low-density amorphous InGaZnO4 (5.53 g/cm³), O atom (bonded to 3 In and 1 Zn at 1.94 to 2.27 Å), quenched, defect-free, sample ID 8 | r2SCAN with semicore states (remark: such values missed their lab check; a learned potential made the glass) | nuclear quadrupole coupling constant C_Q of ¹⁷O 3.13 MHz